Computed values

We ran r2SCAN+D3(BJ) on monoclinic ordered BeBr$_{0.5}$Cl$_{1.5}$ [Cm, #8] and found that its cell volume per atom is 23.0 Å³/atom.